Calculated properties

crystal & space group & system & functional & result \\
\hline
CdAg$_{3}$ & C2/m, no. 12 & - & DFT-PBEsol & mean atomic volume 17.4 A^3/atom \\
Y$_{2}$HgAl & P4/mmm, no. 123 & - & DFT (LDA) & heat of formation -0.55 eV per atom \\
SnPtO$_{4}$ & I4$_{1}$md, no. 109 & - & B3PW91 & calculated minimum direct band gap 2.905 eV \\
Ni$_{2}$AuIn & P4/mmm, no. 123 & ε$_{biax}$ = +1.5% in the (100) plane & DFT (LDA) & near-Fermi-level density of states (DOS, window half-width ≈ 0.2 eV) 0.334 states/eV per atom; Fermi velocity averaged over the Fermi surface 3.634 10⁵ m/s \\
CaAuAs & P-6m2, no. 187 & - & PBEsol+D3(BJ) & near-Fermi-level density of states (DOS, window half-width ≈ 0.2 eV) 0.312 states/eV per atom; Fermi velocity averaged over the Fermi surface 4.832 10⁵ m/s \\
MoC & P6$_{3}$/mmc, no. 194 & - & HSE12s+SOC & near-Fermi-level density of states (DOS, window half-width ≈ 0.4 eV) 0.267 states/eV per atom \\
XeF$_{2}$ & I4/mmm, no. 139 & - & HSE06+D3 & calculated energy band gap 4.78 eV \\
Cu3IrIn8 & Pm-3m & at 1.5 GPa & DFT-r2SCAN & lattice parameter a 6.277 Å; crystal density 8.740 g/cm^3; average nearest-neighbor distance 2.716 Å; shortest bond length from Cu to its first coordination sphere 2.716 Å; largest Cu–ligand distance in the first coordination shell 2.716 Å; relative volume variation -1.806 % \\
L12 Pt$_{3}$Ga & - & sheared by +2.25% between the [110] and [001] axes & DFT-r2SCAN & average nearest-neighbor distance 2.743 Å; shortest bond length from Ga to its first coordination sphere 2.743 Å; largest Ga–ligand distance in the first coordination shell 2.787 Å \\
NbW4CrN6 & P-6m2 & spins alternating (10-10) planes & DFT-r2SCAN & net spin moment 0.00 Bohr magnetons per atom \\
CrP2Se6 & R3 & -1.5% biaxial strain in the (0001) plane & r2SCAN+rVV10 & lattice parameter a 6.065 Å; unit-cell parameter c 20.09 Å; crystal density 4.574 g/cm^3; average nearest-neighbor distance 2.228 Å; shortest bond length from P to its first coordination sphere 2.188 Å; largest P–ligand distance in the first coordination shell 2.195 Å \\
Ta$_{2}$Nb$_{4}$As$_{3}$Bi$_{3}$ & Cm, no. 8 & ε$_{biax}$ = -1.5% in the (100) plane & DFT-r2SCAN & mean atomic volume 20.0 A^3/atom \\